DFT results

| formula | space group | functional | result |
|---|---|---|---|
| LiBeBO3 | P-1 | r2SCAN | average Li Bader charge 0.90 e; average Be Bader charge 1.76 e; average B Bader charge 2.42 e; average O Bader charge -1.70 e |
| triclinic C$_{14}$H$_{15}$BrN$_{2}$O | P-1 | HSE06 | calculated E$_{gap}$ 4.15 eV |
| orthorhombic Sc$_{2}$Zn$_{5}$In | Cmcm | r2SCAN | enthalpy of formation -0.32 eV per atom |
| trigonal SrCePt$_{2}$As$_{2}$ | P-3m1 | HSE06 | calculated E$_{gap}$ 0.00 eV |